{"formula": "Ag3BiCd2O6", "sg": "C2/m", "case": "interstitial hydrogen (H(i)), in equilibrium with the phases into which the crystal would decompose", "xc": "r2SCAN with HSE06 band edges", "remark": "further charges may be stable", "midgap formation energy [eV]": 0.33}
{"formula": "kesterite Ag2ZnGeS4", "sg": "I-4", "case": "Li on Zn's site, in the growth that favours it most", "xc": "r2SCAN with HSE06 band edges", "midgap formation energy [eV]": -0.05}
{"formula": "CuAu-ordered GaAlN2", "sg": "P-4m2", "case": "C on N's site, in the growth that favours it most", "xc": "r2SCAN with HSE06 band edges", "midgap formation energy [eV]": 2.58}
{"formula": "LuBi3O6", "sg": "R-3", "case": "interstitial O, in the growth that favours it most", "xc": "r2SCAN with HSE06 band edges", "remark": "further charges may be stable", "midgap formation energy [eV]": -0.04}
{"formula": "leiteite ZnAs2O4", "case": "arsenic-site vacancy (V(As)), site 4e at 0.01 0.73 0.09, in the growth that favours it most", "xc": "r2SCAN+rVV10 with HSE06 band edges", "midgap formation energy [eV]": 2.34}
{"formula": "yavapaiite-type BaGe(PO4)2", "sg": "C2/m", "case": "potassium on the barium site (K(Ba)), in the growth that favours it most", "xc": "r2SCAN with HSE06 band edges", "remark": "further charges may be stable", "midgap formation energy [eV]": -0.69}
{"formula": "LaY3O6", "sg": "C2", "case": "interstitial O, in the growth that favours it most", "xc": "r2SCAN with HSE06 band edges", "remark": "further charges may be stable", "midgap formation energy [eV]": 0.08}
{"formula": "monoclinic HfO2", "sg": "P21/c", "case": "interstitial H, in the growth that favours it most", "xc": "r2SCAN with HSE06 band edges", "midgap formation energy [eV]": 1.10}
{"formula": "CdSO4·H2O", "sg": "P21/c", "case": "hydrogen self-interstitial (H(i)), in the growth that favours it most", "xc": "r2SCAN with HSE06 band edges", "midgap formation energy [eV]": 0.88}
{"formula": "C16H10Cl4O6Zn", "sg": "P-1", "case": "hydrogen-site vacancy (V(H)), site 2i at 0.5 0.63 0.51, in equilibrium with the phases into which the crystal would decompose", "xc": "r2SCAN+rVV10 with HSE06 band edges", "midgap formation energy [eV]": 1.18}
{"formula": "GaAl2P3", "sg": "Cc", "case": "aluminum self-interstitial (Al(i)), in the growth that favours it most", "xc": "r2SCAN with HSE06 band edges", "remark": "further charges may be stable", "midgap formation energy [eV]": 3.57}
{"formula": "SrCaMg2F8", "sg": "I-4", "case": "fluorine-site vacancy (V(F)), site 8g at 0.18 0.75 0.83, in the growth that favours it most", "xc": "r2SCAN with HSE06 band edges", "remark": "From another starting structure this defect rearranged the whole cell, so a lower form exists, its energies are upper limits, and its levels may be wrong", "midgap formation energy [eV]": -1.86}